First-principles data

formula  symmetry  system  theory  result
alpha-NaFeO2-type potassium bismuth disulfide(11-20) slab  -  4.2 Å film  r2SCAN meta-GGA  mean distance to the nearest neighbour 2.677 Å; distance between the film's outermost nuclei 2.372 Å; shortest distance between two atoms 2.523 Å
orthorhombic ordered MoSe0.5Te1.5  Pmn21  sheet, 1 layer  rev-vdW-DF2  mean distance to the nearest neighbour 2.638 Å; height between the outermost atoms 3.715 Å; lattice constant a 3.481 Å; lattice constant b 6.024 Å